DFT results

Calculations on a neutral Nb vacancy (site 1 of 5) in TaNb14Mo (P4/mmm) (32-atom cell) with PBEsol yield an average DOS within approximately ±0.4 eV of the Fermi level of 1.239 states/eV per atom. Calculations on a neutral Zn vacancy in BaZnAl3 (I4mm) (45-atom cell) with HSE06 yield an average DOS within approximately ±0.4 eV of the Fermi level of 0.308 states/eV per atom. Calculations on the neutral zirconium vacancy (site 1 of 2) in rhombohedral Hf3Zr2CN4 (R3m, rhombohedral) (30-atom cell) with r2SCAN+SOC yield an average DOS within approximately ±0.4 eV of the Fermi level of 0.234 states/eV per atom. Calculations on the neutral palladium vacancy (site 4 of 5) in tetragonal MgPd14In (P4/mmm, tetragonal) (32-atom cell) with PBEsol yield an average DOS within approximately ±0.4 eV of the Fermi level of 1.181 states/eV per atom. With MS-PBEl, we obtain for tetragonal YIrAl4Si2 (P4/mmm, tetragonal) an average DOS within approximately ±0.4 eV of the Fermi level of 0.303 states/eV per atom. With PBEsol, we obtain for the neutral strontium vacancy in orthorhombic BaSrFeO4 (Cmcm, orthorhombic) (28-atom cell) an average DOS within approximately ±0.4 eV of the Fermi level of 0.196 states/eV per atom, a spin polarization near the Fermi level of 2.89 %, a total magnetization of the cell of 13.47 μ_B and a maximum spin magnetic moment on a single atom of 2.544 μ_B. Calculations on Ru substituting for Al (site 2 of 2) in D022 TiAl3 (I4/mmm) (1 in 27) with r2SCAN+SOC yield an average DOS within approximately ±0.4 eV of the Fermi level of 0.471 states/eV per atom. Calculations on neutral nitrogen at an interstitial site in hexagonal Fe6GaGe (P-6m2, hexagonal) (24-atom cell) with PBEsol yield an average DOS within approximately ±0.4 eV of the Fermi level of 0.898 states/eV per atom, a spin polarization near the Fermi level of -21.87 %, a total magnetization of the cell of 34.07 μ_B and a maximum spin magnetic moment on a single atom of 2.192 μ_B. Calculations on neutral silver on the palladium site (site 4 of 4) in tetragonal PtPd9Ag2 (P4/mmm, tetragonal) (24-atom cell) with PBEsol yield an average DOS within approximately ±0.4 eV of the Fermi level of 1.259 states/eV per atom. Calculations on trigonal Hf6FeSe2 (P31m, trigonal) with r2SCAN+SOC yield an average DOS within approximately ±0.4 eV of the Fermi level of 0.606 states/eV per atom. Calculations on Y2Pd6PS7 (I222) (middle pair) with HSE06 yield an average DOS within approximately ±0.4 eV of the Fermi level of 0.214 states/eV per atom. Calculations on an arsenic dopant on a bismuth site in monoclinic Au3Sn2Bi2 (C2/m, monoclinic) (12.5% As) with r2SCAN yield an average DOS within approximately ±0.4 eV of the Fermi level of 0.378 states/eV per atom. Calculations on an iridium dopant on a ruthenium site in tetragonal NbRuPt2 (P4/mmm, tetragonal) (1 in 8) with r2SCAN yield an average DOS within approximately ±0.4 eV of the Fermi level of 0.555 states/eV per atom. Calculations on neutral titanium on the niobium site (site 2 of 3) in monoclinic Ti4Nb3 (P2_1/m, monoclinic) (28-atom cell) with WC yield an average DOS within approximately ±0.4 eV of the Fermi level of 1.576 states/eV per atom. With LDA, we obtain for hexagonal Ti4C2PSe (P-6m2, hexagonal) an average DOS within approximately ±0.4 eV of the Fermi level of 0.446 states/eV per atom. With r2SCAN, we obtain for tetragonal Ta7VCr2Mn2 (I4mm, tetragonal) an average DOS within approximately ±0.4 eV of the Fermi level of 0.752 states/eV per atom and an energy of mixing ΔE_mix (reference states: V4CrMn and Ta4CrMn, both in space group P4/mmm) of 26.55 meV/atom.